free-standing ZrO2 slab (parent phase: monoclinic P21/c, orientation: (-111), cation layers: 6), bare, doped with 1 Ti for Zr per 44 Å² cell, dopants in the middle layers by r²SCAN on r²SCAN+rVV10 geometries (remark: not checked against measurements) -> solution energy E_sol referenced to rutile-phase TiO2 and monoclinic ZrO2 0.387 eV per Ti, absolute difference in vacuum-level step between the doped and undoped films 0.08 eV
freestanding Hf0.5Zr0.5O2 membrane with (001) faces and 6 cation layers, derived from the polar oIII polymorph (Pca2_1), polar axis c, Hf and Zr in alternate planes, 1×2 cell, with 2 × (OH⁻ added on the positive face and H⁺ added on the negative face), doped with 1 Ti for Hf per 53 Å² cell, dopants in the middle layers by LDA on r²SCAN+rVV10 geometries (remark: not checked against measurements) -> solution energy E_sol referenced to rutile-phase TiO2 and monoclinic HfO2 0.245 eV per Ti